DFT results

Crystal	Symmetry	Functional	Energy spacing of the two uppermost valence bands [eV]
Rb2US4	I4/mmm	r2SCAN+rVV10	0.06
Al$_2$Si$_2$O$_7$	No. 15	r2SCAN	0.00